We ran r²SCAN+rVV10 on rocksalt-structured GaN with 25% of its cation sites taken by Zn and 8.33% by W (zero pressure, one Ga<sub>32</sub>Zn<sub>12</sub>W<sub>4</sub>N<sub>48</sub> SQS) and found that its mean Ga charge state from Bader partitioning, positive for electron loss is 1.74 e, its mean Zn charge state from Bader partitioning, positive for electron loss is 1.21 e, its mean W charge state from Bader partitioning, positive for electron loss is 2.60 e and its mean N charge state from Bader partitioning, positive for electron loss is -1.68 e.
We ran r²SCAN+rVV10 on wurtzite GaN co-doped with Zn (16.7% of cation sites) and Si (16.7% of cation sites) ((0001) film, biaxial strain ε = +2%, one quasi-random cation arrangement in a Ga<sub>32</sub>Zn<sub>8</sub>Si<sub>8</sub>N<sub>48</sub> cell) and found that its mean Ga charge state from Bader partitioning, positive for electron loss is 1.67 e.
When GaN:Mg (rock salt, 18.8 cation% Mg, 6.25% of N sites vacant for charge compensation) (zero pressure, one Ga<sub>39</sub>Mg<sub>9</sub>N<sub>45</sub> SQS) is calculated with r²SCAN+rVV10, the mean Ga charge state from Bader partitioning, positive for electron loss is 1.68 e, the mean Mg charge state from Bader partitioning, positive for electron loss is 1.72 e and the mean N charge state from Bader partitioning, positive for electron loss is -1.80 e.
When layered hexagonal GaN co-doped with 25 cat% Sr and 25 cat% Ti, held flat (zero pressure, one Ga<sub>24</sub>Sr<sub>12</sub>Ti<sub>12</sub>N<sub>48</sub> SQS) is calculated with r²SCAN+rVV10, the mean Ga charge state from Bader partitioning, positive for electron loss is 1.60 e, the mean Sr charge state from Bader partitioning, positive for electron loss is 1.44 e, the mean Ti charge state from Bader partitioning, positive for electron loss is 2.01 e and the mean N charge state from Bader partitioning, positive for electron loss is -1.66 e.